Computed values

PBE0-D3(BJ)//ωB97X-D3(BJ) run on pre-reactive complex of the abstraction MoI₄ + SiCl₃ → MoI₃ + SiCl₃I in the gas phase, quartet state (remark: not checked against measurements) finished: ΔH(298 K) relative to separated reactants = -69.9 kJ mol⁻¹
r2SCAN+rVV10 run on (0001) face of beta-Si₃N₄ carrying 6.0 NH₂ sites and 6.0 NH sites per nm², band of the Si-N stretch of NH2 bonded to Si (2 modes per cell) at the reacting site after the step N-H* + SiPh(OMe)3 → N-SiPh(OMe)2* + MeOH, 1.5 nm² supercell (remark: such values missed their lab check in r2SCAN+rVV10; the product may have lower forms) finished: intensity-weighted harmonic frequency ΣI_iω_i/ΣI_i = 842 cm-1, vibrational wavenumber in the harmonic approximation with hydrogen exchanged for deuterium = 799 cm-1
HSE06 run on monoclinic Ga₂O₃, nitrogen–sulfur defect pair (N_O–S_O), charge 0, spin 1/2, on the O site with 3 Ga at a mean 1.91 Å and the O site with 3 Ga at a mean 1.87 Å, about C1 symmetry, nucleus: Ga with 4 O at 1.83 to 1.86 Å, 3.29 Å from the atom with the most spin (remark: this charge is never the stable one; the isotropic part lacks core polarization) finished: smallest-magnitude principal value of the ⁶⁹Ga hyperfine tensor = -7.47 MHz, ⁶⁹Ga A-tensor eigenvalue of intermediate magnitude = -8.55 MHz, largest-magnitude principal value of the ⁶⁹Ga hyperfine tensor = -8.76 MHz
r²SCAN run on intragranular diffusion of Cr in bulk Cu (remark: this method missed its lab check) finished: E(substitutional Cr) − E(most stable Cr state there) = 0.00 eV, energy of the Cr_Cu–v_Cu pair above the most favourable Cr configuration there = 1.14 eV
r2SCAN+rVV10 run on clean Si(001)-(2×1) surface, gain peak (mostly the Ge-H stretch of GeH bonded to Ge and two Si) in the infrared difference spectrum (after less before, reacting groups only, field normal to the surface, 20 cm-1 line width) of the step SiHCl3(g) → SiCl3* + H* (at the two atoms of one dimer (bare Ge and bare Ge)), 2.4 nm² supercell (remark: the product may have lower forms) finished: vibrational frequency in the harmonic approximation = 2078 cm-1
RPBE ΔSCF on r2SCAN+rVV10 geometries run on clean (001) face of TiSi₂ in the C54 structure, C atom (bonded to H and C, and to Si and Ti of the surface; one of 2 alike) of intact adsorbed C2H2, at a coverage of 0.64/nm² (remark: not checked against measurements; the thin slab distorts; the surface is metastable, as it has a lower form) finished: C 1s core-level shift relative to C bonded to H and C in gas-phase C₂H₂ (adsorbate-free surface's work function added) = -4.55 eV
r2SCAN+rVV10//rev-vdW-DF2 run on the reaction Ru(cymene)(chd)* → Ru(cyclo[C(C(CH3)2)CHCHC(CH3)CHCH])(chd)* + H* on Ru(0001) precovered with 7.5 O per nm², 1.59 nm² cell, chd: 1,3-cyclohexadiene, cymene: p-cymene (remark: the same calculation in rev-vdW-DF2 missed its lab check on clean surfaces' barriers; it binds differently on the clean surface) finished: transition-state destabilisation relative to the clean surface, both energies referenced to the gas (positive = less stable) = 1.33 eV
PBEsol + non-self-consistent spin-orbit coupling on rescaled r2SCAN geometries run on cubic tantalum carbide TaC in Fm3̄m, #225, freestanding 0.63 nm thick membrane with (110) surface orientation, made, number of atomic layers: 4, T: 300 K, transport axis: [001] (remark: not checked against measurements) finished: width-normalised ballistic conductance for a chemical potential shift of -0.2 eV = 4.80 G₀/nm, width-normalised ballistic conductance for a chemical potential shift of -0.1 eV = 5.13 G₀/nm, width-normalised ballistic conductance for a chemical potential shift of +0.1 eV = 5.60 G₀/nm, width-normalised ballistic conductance for a chemical potential shift of +0.2 eV = 5.32 G₀/nm
RPBE ΔSCF on r2SCAN+rVV10 geometries run on clean Ir(111), N atom (in C2H6N; bonded to 2 C, and to Ir of the surface) of reacted ZrCp(NMe2)3 (split into C9H17N2Zr (on Ir) and C2H6N (on Ir)), at a coverage of 0.98/nm² (remark: not checked against measurements; other products may be lower) finished: core-level N 1s binding-energy shift (relative to N bonded to 2 C and Zr in gaseous ZrCp(NMe2)3, a mean over 3 such atoms, after adding the adsorbate-free surface's work function) = 0.21 eV
PBEsol on HSE06 geometries run on a-HfO₂-coated a-InGaZnO₄, interstitial H (charge +1; 1.0 Å into the amorphous InGaZnO4 from the interface; nearest its centre are H at 0.0 Å, O at 1.0 Å and O at 2.0 Å) in a stack (remark: atoms' shifts narrowly missed their lab check; one small model of the interface) finished: defect-induced ΔE_B(O 1s) (initial state, averaged over 2 atoms 3.0 Å from the defect center, lower of 2 distinct values there) = 0.13 eV, defect-induced ΔE_B(O 1s) (initial state, one atom 3.0 Å from the defect center, higher of 2 distinct values there) = 0.31 eV, defect-induced initial-state In 3d core-level shift for one atom 3.2 Å from the defect center = 0.26 eV, defect-induced initial-state O 1s core-level shift for one atom 3.3 Å from the defect center = 0.27 eV, defect-induced initial-state Hf 4f core-level shift for one atom 3.3 Å from the defect center = 0.06 eV, defect-induced initial-state O 1s core-level shift for one atom 3.5 Å from the defect center = 0.10 eV
r2SCAN with semicore states run on In-Zn-O in the amorphous phase (In:Zn at. ratio 1:1), O atom (bonded to 3 In at 2.11 to 2.13 Å), pristine structure from quench run 5 (remark: such values missed their lab check; a learned potential made the glass) finished: ¹⁷O quadrupole coupling C_Q (eQV_zz/h) = 3.57 MHz
HSE06 + one-dimensional multiphonon theory run on rhombohedral LaAlO₃, aluminum vacancy defect (Vac_Al), total magnetic moment 3 μB for q = +2 and 2 μB for q = +1 (remark: the same atoms are lower as another defect; the spin is unsure; the carrier changes its orbital on the way; from an extrapolated curve; such values missed their lab check badly, and real capture can be far faster) finished: direct nonradiative multiphonon hole capture cross section at T = 300 K, initial charge state +1 = 5.3e-17 cm², direct nonradiative multiphonon hole capture cross section at T = 150 K, initial charge state +1 = 1.1e-17 cm², direct nonradiative multiphonon hole capture cross section at T = 450 K, initial charge state +1 = 1.1e-16 cm², nonradiative hole capture coefficient at 300 K, direct multiphonon emission, for a centre initially in charge state +1 = 3.8e-10 cm³/s, E_a(σ_p) near 300 K, q = +1 before capture = 0.05 eV
r2SCAN+rVV10 run on 1L GeSe (SnS-type) with a neutral 180° domain wall, at +2% strain along the armchair axis with the other axis held, started on a row with an upper metal, two walls per 10 cells (remark: not checked against measurements; the wall may be at a saddle, and functionals differ widely) finished: domain-wall energy per unit length (negative when stripes are favoured) = 190.48 meV/Å, wall width from the steepest gradient between rows = 4.3 Å, maximum polar displacement between domain walls normalized to the single-domain value = 1.08
DD-PBE0 on HSE06 geometries run on cubic Y2O3 in Ia-3, Ca on Y's site next to Ge on Y's site, charge +2, spin 1, on the Y site with 6 O at a mean 2.28 Å and the Y site with 6 O at a mean 2.28 Å, about C1 symmetry, nucleus: Y with 6 O at 2.20 to 2.46 Å, 4.7 Å from the atom with the most spin finished: N↑ − N↓ in the atom's Voronoi cell = -0.013 electrons
r²SCAN run on hexagonal Os in P6₃/mmc, #194, substitutional nickel (Ni_Os) (remark: not checked against measurements) finished: solution energy of Ni relative to bulk Ni = 0.74 eV
r²SCAN run on cubic Ge in Fd3̄m, #227, substitutional As on the Ge site at the 90° Shockley partial dislocation, Burgers vector 1/6⟨112⟩, line along ⟨110⟩, glide plane (111), core structure: glide set, with the single-period reconstruction, one defect per 16.1 Å of line (remark: this method missed its lab check in Si) finished: binding energy to the dislocation (positive = attractive) at a Fermi level 0.02 eV above the VBM = 0.23 eV, binding energy to the dislocation (positive = attractive) at a Fermi level 0.25 eV above the VBM = 0.65 eV